{"formula": "Al-terminated RuAl(100) with subsurface interstitial O", "case": "1.4 × 10¹⁴ O atoms/cm², most stable position in the 2.15–4.3 Å depth range", "xc": "rev-vdW-DF2", "z(O) − z(top atoms of clean surface) [Å]": -2.75, "O–Al nearest-neighbour distance [Å]": 1.82, "O–Ru nearest-neighbour distance [Å]": 2.18, "O Bader charge [e]": -1.40}
{"formula": "atomic O on the Pd(100) surface", "case": "1.6 O atoms/nm², most stable site", "xc": "rev-vdW-DF2", "z(O) − z(top atoms of clean surface) [Å]": 0.91, "O–Pd nearest-neighbour distance [Å]": 2.14, "O Bader charge [e]": -0.72}
{"formula": "one oxygen atom incorporated on the cobalt sublattice of CoSi at 0.9 Å below the Co/Si-terminated (100) face", "case": "O does not stay on-site when relaxed", "xc": "rev-vdW-DF2", "z(O) − z(top atoms of clean surface) [Å]": 0.50, "deviation of the oxygen atom from the regular lattice position [Å]": 2.31, "O–Si nearest-neighbour distance [Å]": 1.71, "O–Co nearest-neighbour distance [Å]": 2.09, "O Bader charge [e]": -1.53, "maximal displacement magnitude among host atoms [Å]": 0.25}
{"formula": "the transition state for diffusion of O into the Pt(111) surface", "case": "2.1 O atoms/nm², between its most stable site on the surface and that up to 2.15 Å deep", "xc": "rev-vdW-DF2", "z(O) − z(top atoms of clean surface) [Å]": -0.88, "O–Pt nearest-neighbour distance [Å]": 1.95, "O Bader charge [e]": -0.69}
{"formula": "transition state for diffusion of O into the Si-terminated C54-TiSi2(111) surface", "case": "axes a < b < c, the most weakly bound atom of an adsorbed layer of 4.4 O atoms/nm² (3 per cell), with the others left on the surface, between its most stable site up to 2.15 Å deep and that 2.15 to 4.3 Å deep", "xc": "rev-vdW-DF2", "remark": "the clean surface is partly reconstructed", "z(O) − z(top atoms of clean surface) [Å]": -3.21, "O–Si nearest-neighbour distance [Å]": 1.70, "O–Ti nearest-neighbour distance [Å]": 1.98, "distance from O to its nearest O neighbor in the adlayer [Å]": 5.22, "O Bader charge [e]": -1.48}
{"formula": "one oxygen atom incorporated on the cobalt sublattice of CoSi2 at 1.9 Å below the Co/Si-terminated (110) face", "case": "O does not stay on-site when relaxed", "xc": "rev-vdW-DF2", "remark": "metastable, as the impurity lies over 1 eV lower away from the site", "z(O) − z(top atoms of clean surface) [Å]": -2.06, "deviation of the oxygen atom from the regular lattice position [Å]": 1.08, "O–Si nearest-neighbour distance [Å]": 1.75, "O Bader charge [e]": -1.68, "maximal displacement magnitude among host atoms [Å]": 0.34}
{"formula": "O_Zr defect 1.1 Å beneath the Si-terminated (021) surface of ZrSi2", "case": "axes c < a < b, O relaxes off the site", "xc": "rev-vdW-DF2", "remark": "metastable, as the impurity lies over 1 eV lower away from the site", "z(O) − z(top atoms of clean surface) [Å]": -0.76, "deviation of the oxygen atom from the regular lattice position [Å]": 1.65, "O–Si nearest-neighbour distance [Å]": 1.68, "O Bader charge [e]": -1.59, "maximal displacement magnitude among host atoms [Å]": 0.39}
{"formula": "oxygen replacing one molybdenum atom 1.7 Å beneath the silicon-terminated (10-11) face of hexagonal MoSi2", "case": "O does not stay on-site when relaxed", "xc": "rev-vdW-DF2", "remark": "metastable, as the impurity lies lower away from the site", "z(O) − z(top atoms of clean surface) [Å]": 0.22, "deviation of the oxygen atom from the regular lattice position [Å]": 2.37, "O–Si nearest-neighbour distance [Å]": 1.70, "O Bader charge [e]": -1.59, "maximal displacement magnitude among host atoms [Å]": 0.35}
{"formula": "subsurface interstitial O under the Ru/Si-terminated CsCl-type RuSi(110) surface", "case": "5.5 O/nm² adlayer (4 per cell), weakest-bound atom placed in its most stable position 2.15 to 4.3 Å beneath the surface, all others adsorbed", "xc": "rev-vdW-DF2", "remark": "the layer reconstructs the surface, and other reconstructions may be lower", "z(O) − z(top atoms of clean surface) [Å]": -2.98, "O–Si nearest-neighbour distance [Å]": 1.77, "O–Ru nearest-neighbour distance [Å]": 2.06, "distance from O to its nearest O neighbor in the adlayer [Å]": 4.71, "O Bader charge [e]": -1.49}
{"formula": "transition-state structure for O diffusing into TaSi2(10-12) (Si termination)", "case": "weakest-bound O_ads of 5 per cell (4.9 atoms nm⁻²), between its minimum-energy sites on the surface and in the first 2.15 Å below, coadsorbates staying on the surface", "xc": "rev-vdW-DF2", "remark": "the saddle leads to a state with a displaced host atom", "z(O) − z(top atoms of clean surface) [Å]": 0.10, "O–Si nearest-neighbour distance [Å]": 1.80, "O–Ta nearest-neighbour distance [Å]": 1.98, "distance from O to its nearest O neighbor in the adlayer [Å]": 2.46, "O Bader charge [e]": -1.33}
{"formula": "one oxygen atom incorporated on the aluminum sublattice of NiAl at 2.1 Å below the Al/Ni-terminated (110) face", "case": "O does not stay on-site when relaxed", "xc": "rev-vdW-DF2", "remark": "metastable, as the impurity lies over 1 eV lower away from the site", "z(O) − z(top atoms of clean surface) [Å]": -2.19, "deviation of the oxygen atom from the regular lattice position [Å]": 2.22, "O–Al nearest-neighbour distance [Å]": 1.89, "O–Ni nearest-neighbour distance [Å]": 1.90, "O Bader charge [e]": -1.55, "maximal displacement magnitude among host atoms [Å]": 0.46}
{"formula": "transition state for O diffusion into Rh(111)", "case": "oxygen coverage 1.8 nm⁻², connecting the most favorable sites at most 2.15 Å and 2.15–4.3 Å beneath the surface", "xc": "rev-vdW-DF2", "z(O) − z(top atoms of clean surface) [Å]": -1.94, "O–Rh nearest-neighbour distance [Å]": 1.90, "O Bader charge [e]": -0.79}
{"formula": "subsurface interstitial O under the Al/Rh-terminated RhAl(110) surface", "case": "the most weakly bound atom of an adsorbed layer of 10.6 O atoms/nm² (8 per cell), with the others left on the surface, most stable site 2.15 to 4.3 Å deep", "xc": "rev-vdW-DF2", "remark": "the layer reconstructs the surface, and other reconstructions may be lower; a whole plane shifted sideways, so it may depend on the slab's size", "z(O) − z(top atoms of clean surface) [Å]": -3.06, "O–Al nearest-neighbour distance [Å]": 1.80, "O–Rh nearest-neighbour distance [Å]": 2.08, "distance from O to its nearest O neighbor in the adlayer [Å]": 4.81, "O Bader charge [e]": -1.44}
{"formula": "O in place of one N atom 4.8 Å below the N-terminated ε-TaN(10-11) surface", "xc": "rev-vdW-DF2", "z(O) − z(top atoms of clean surface) [Å]": -4.79, "deviation of the oxygen atom from the regular lattice position [Å]": 0.01, "O–Ta nearest-neighbour distance [Å]": 2.06, "O Bader charge [e]": -1.31, "maximal displacement magnitude among host atoms [Å]": 0.05}
{"formula": "interstitial O in the Cu(100) subsurface", "case": "1.7 × 10¹⁴ O atoms/cm², most stable position in the 2.15–4.3 Å depth range", "xc": "rev-vdW-DF2", "z(O) − z(top atoms of clean surface) [Å]": -3.48, "O–Cu nearest-neighbour distance [Å]": 1.98, "O Bader charge [e]": -1.08}
{"formula": "O at a subsurface interstitial site of Al-terminated θ-CuAl2(001)", "case": "weakest-bound of 4 O_ads per cell (5.5 nm⁻²) taken to its lowest-energy O_sub site ≤ 2.15 Å deep, the rest remaining O_ads", "xc": "rev-vdW-DF2", "z(O) − z(top atoms of clean surface) [Å]": -1.39, "O–Al nearest-neighbour distance [Å]": 1.82, "distance from O to its nearest O neighbor in the adlayer [Å]": 2.55, "O Bader charge [e]": -1.79}
{"formula": "transition state for inward diffusion of O at CoAl(110) with mixed Al/Co termination", "case": "oxygen coverage 1.5 nm⁻², connecting the most favorable sites at most 2.15 Å and 2.15–4.3 Å beneath the surface", "xc": "rev-vdW-DF2", "z(O) − z(top atoms of clean surface) [Å]": -1.99, "O–Co nearest-neighbour distance [Å]": 1.82, "O–Al nearest-neighbour distance [Å]": 1.98, "O Bader charge [e]": -1.60}